Calculated properties

Q: What does PBE+D3 give for CuZn(11-20) (R-3m) (7.9 Å slab) (remark: doubtful)?
A: The mean density of states in a window of roughly ±0.2 eV centred on EF is 0.288 states/eV per atom.

Q: What does DFT (LDA) give for TiZrPTe2 (R3m)?
A: The mean density of states in a window of roughly ±0.2 eV centred on EF is 0.434 states/eV per atom, the G_Hill is 33.84 GPa, the E_Hill is 83.87 GPa, the elastic modulus C11 is 147.6 GPa, the elastic modulus C12 is 39.00 GPa and the elastic modulus C13 is 25.77 GPa.

Q: What does WC give for TaNbN2 (Imm2) (remark: doubtful)?
A: The mean density of states in a window of roughly ±0.2 eV centred on EF is 0.067 states/eV per atom.

Q: What does DFT (PBEsol) give for the (10-10) surface of Zr2NbN3 (P-3m1) (11.0 Å film)?
A: The mean density of states in a window of roughly ±0.2 eV centred on EF is 0.455 states/eV per atom.

Task: estimate the WC result for the (001) surface of C54 TiSi2 (Fddd) (8.6 Å film).
Answer: mean density of states in a window of roughly ±0.2 eV centred on EF 0.769 states/eV per atom

Q: What does DFT (r2SCAN) give for Mn2AlSb(100) (P21) (14.8 Å slab)?
A: The mean density of states in a window of roughly ±0.2 eV centred on EF is 0.564 states/eV per atom, the spin polarisation in the vicinity of the Fermi level is -31.71 % and the maximum site-projected spin moment is 3.689 μ_B.

Q: What does PW91 give for a two-dimensional (2D) nanosheet of NbWS2Se2 (Cm) (1-layer slab)?
A: The mean density of states in a window of roughly ±0.2 eV centred on EF is 0.556 states/eV per atom.

Q: What does rev-vdW-DF2 give for the (100) surface of YNi2B2C (I4/mmm) (7.0 Å film)?
A: The mean density of states in a window of roughly ±0.2 eV centred on EF is 0.482 states/eV per atom.

Q: What does DFT (PBE) give for RhPt(101) (P4/mmm) (11.3 Å slab)?
A: The mean density of states in a window of roughly ±0.2 eV centred on EF is 1.917 states/eV per atom.

Task: estimate the DFT (PBEsol) result for WC-type niobium nitride(11-20) (8.9 Å slab).
Answer: mean density of states in a window of roughly ±0.2 eV centred on EF 0.562 states/eV per atom

Task: estimate the DFT (r2SCAN) result for the (010) surface of PdNi3Si4 (P21/m) (3.4 Å film).
Answer: mean density of states in a window of roughly ±0.2 eV centred on EF 0.579 states/eV per atom

Q: What does PBE+D4 give for Al2CS(11-20) (R-3m) (8.0 Å slab) (remark: doubtful)?
A: The mean density of states in a window of roughly ±0.2 eV centred on EF is 0.068 states/eV per atom.

Task: estimate the DFT (PBEsol) result for manganese diselenide(001) (Pa-3) (11.6 Å slab) (remark: not the ground state).
Answer: mean density of states in a window of roughly ±0.2 eV centred on EF 0.704 states/eV per atom, spin polarisation in the vicinity of the Fermi level -79.06 % and maximum site-projected spin moment 2.946 μ_B

Q: What does r2SCAN+rVV10 give for a two-dimensional (2D) nanosheet of PtPdTe2Se2 (Pm) (2-layer)?
A: The mean density of states in a window of roughly ±0.2 eV centred on EF is 0.262 states/eV per atom.

Task: estimate the DFT (LDA) result for a thin film exposing the (110) face of YCu (approx. thickness 7 Å, Zr instead of the outermost Y).
Answer: mean density of states in a window of roughly ±0.2 eV centred on EF 1.480 states/eV per atom and maximum site-projected spin moment 0.000 μ_B

Task: estimate the WC result for Pt2Ga3(0001) (P-3m1) (5.2 Å slab).
Answer: mean density of states in a window of roughly ±0.2 eV centred on EF 0.404 states/eV per atom

Task: estimate the DFT (PBEsol) result for a (110) film of TiFe (about 12 Å thick, with Cr for the outermost Fe).
Answer: mean density of states in a window of roughly ±0.2 eV centred on EF 0.806 states/eV per atom

Q: What does revPBE give for indium (P63/mmc)?
A: The mean density of states in a window of roughly ±0.2 eV centred on EF is 0.484 states/eV per atom.

Q: What does DFT (PBE) give for a thin film exposing the (001) face of nickel germanide (approx. thickness 12 Å, Al instead of the outermost Ge)?
A: The mean density of states in a window of roughly ±0.2 eV centred on EF is 0.322 states/eV per atom.

Q: What does AM05 give for a thin film exposing the (10-10) face of ruthenium (≈12-Å-thick layer)?
A: The mean density of states in a window of roughly ±0.2 eV centred on EF is 1.197 states/eV per atom.

Task: estimate the DFT (r2SCAN) result for tantalum dioxide (I41/amd).
Answer: mean density of states in a window of roughly ±0.2 eV centred on EF 0.213 states/eV per atom

Task: estimate the DFT (PBE) result for a thin film exposing the (11-20) face of AlCu (parent-cubic {110} orientation, thickness of about 8 Å, with replacement of the outermost copper by platinum) (remark: doubtful).
Answer: mean density of states in a window of roughly ±0.2 eV centred on EF 0.347 states/eV per atom

Task: estimate the DFT (PBE) result for HfWVC3 (P3m1).
Answer: mean density of states in a window of roughly ±0.2 eV centred on EF 0.463 states/eV per atom, G_Hill 177.7 GPa, E_Hill 442.7 GPa, elastic modulus C11 504.5 GPa, elastic modulus C12 128.9 GPa and elastic modulus C13 219.8 GPa

Task: estimate the DFT (PBE) result for RhCo2(010) (Immm) (7.2 Å slab).
Answer: mean density of states in a window of roughly ±0.2 eV centred on EF 1.385 states/eV per atom, spin polarisation in the vicinity of the Fermi level -53.37 % and maximum site-projected spin moment 1.925 μ_B